Calculated properties

aluminum nitride (AlN), biaxially strained by -1% in the (10-10) plane | DFT-PBEsol | electron effective mass 0.30 m_e
intermetallic VMn<sub>2</sub>Hf (space group Fm-3m, no. 225) | BLYP (remark: doubtful) | magnetic moment 0.13 μB/atom
gallium nitride (GaN) | HSE06+D3(BJ) | calculated band gap 2.98 eV [measured: band gap 3.4 eV (bulk)]
manganese silver germanide (MnAgGe) (space group I4/mmm, no. 139) | PET-OMat-S (machine-learned potential) | formation energy 0.16 eV/atom
TaNb4N5 (space group P-6m2), -1% uniaxial strain along [11-20] | DFT-PBEsol | volume 10.6 Å³/atom
L10 manganese aluminum | r2SCAN+rVV10 | bulk modulus 119 GPa
body-centered cubic lanthanum | CHGNet 0.3.0 (machine-learned potential) (remark: doubtful: the cell is unstable against strain in DFT) | bulk modulus 17 GPa [measured: La (hexagonal, P63/mmc): bulk modulus 28 GPa]
Hg<sub>2</sub>Zn<sub>6</sub>S<sub>7</sub>Se (space group P3m1, no. 156) | Stillinger-Weber (force field) | shear modulus (Hill average) 27.84 GPa | Young's modulus (Hill average) 75.15 GPa | elastic constant C11 123.0 GPa | elastic constant C12 63.59 GPa | elastic constant C13 62.05 GPa | elastic constant C33 130.0 GPa
ordered Hg<sub>0.25</sub>Cd<sub>0.75</sub>S (space group Cm, no. 8) | HSE06@PBE | calculated smallest direct gap 1.494 eV
intermetallic BaHg (space group Pm-3m, no. 221), biaxially strained by +2% in the (001) plane | DFT (r2SCAN) | volume 36.9 Å³/atom
intermetallic Co<sub>4</sub>Pd<sub>3</sub>Ni (space group Amm2, no. 38), biaxially strained by -2% in the (001) plane | DFT-PBEsol (remark: doubtful) | energy relative to the unstrained cell 11.63 meV/atom
Cu2Cd3P10 (space group R3m) | rSCAN | electron effective mass 0.24 m_e
TaN (space group P-62m), +1% biaxial strain in the (0001) plane | DFT-PBEsol | energy relative to the unstrained cell 4.559 meV/atom | mean in-plane stress, positive in tension 6.610 GPa
intermetallic FeCo<sub>2</sub>Ni<sub>4</sub>Cu (space group Pmm2, no. 25) | vdW-DF2 | density of states within about 0.2 eV of the Fermi level 0.847 states/eV per atom | spin polarisation near the Fermi level -65.25 % | largest spin moment on one atom 2.616 μB
HgZnS2 (space group P3m1), -3% biaxial strain in the (0001) plane | PET-OMat-S (machine-learned potential) | energy relative to the unstrained cell 13.07 meV/atom | mean in-plane stress, positive in tension -3.074 GPa
magnesium cadmium zinc oxide (MgCdZnO<sub>3</sub>) (space group P3m1, no. 156), under uniaxial strain of +0.75% in the [1-100] direction | WC (remark: doubtful) | hole mass (harmonic mean over directions) 1.095 m_e
strontium hafnium titanium oxide (Sr<sub>2</sub>HfTiO<sub>6</sub>) (space group Pmm2, no. 25), biaxially strained by +1.5% in the (100) plane | DFT-PBEsol | lattice constant a 3.974 Å | lattice constant b 8.052 Å | lattice constant c 4.119 Å | density 6.270 g/cm³ | mean distance to the nearest neighbour 2.086 Å | shortest distance from Hf to its first shell of neighbours 1.998 Å
CsCl-type TiZn | DFT-PBEsol | volume 14.9 Å³/atom
La4AgGaO8 (space group C2/m) | SevenNet-0+D3(BJ) (machine-learned potential) | lowest optical phonon at the zone centre (negative if imaginary) -89.89 cm⁻¹
GeSi<sub>2</sub> (space group I-4m2, no. 119) | DFT-PBE (remark: without LO-TO splitting) | highest zone-center phonon 468 cm-1
Sr₂HfNbO₆ (space group P4/mmm) | DFT-PBEsol | elastic constant C33 366.0 GPa | elastic constant C44 68.17 GPa
NaInClBr (space group Amm2, no. 38) | rev-vdW-DF2 | volume 29.2 Å³/atom
CoRhAs (space group P-62m) | LAK | calculated band gap 0.00 eV
CaCd2Sb2 (space group P-3m1), on the lattice of CaZn2Sb2 | DFT-PBEsol | calculated band gap 0.26 eV